Task: estimate the rVV10 result for C$_9$H$_{10}$N$_2$ (P2$_1$).
Answer: conduction-band effective mass 1.30 m_e

Task: estimate the PBEsol+D3 result for CO2 (P42/mnm) (at 2 GPa).
Answer: conduction-band effective mass 0.87 m_e